Calculated properties

Compound  Space group  Functional  Theoretical electronic band gap [eV]
Bi2InSbS2Te4  Pm  HSE06@PBE  0.70